Within HSE06, GaAlAsSb in R3m, No. 160 ((0001) biaxial strain, ε = -2%) is found to have a theoretical band gap of 0.30 eV.
ordered In₀.₂₅Ga₀.₇₅Sb in Pm, No. 6 was studied in r2SCAN+SOC, where its volume per atom equals 30.4 Å3/atom.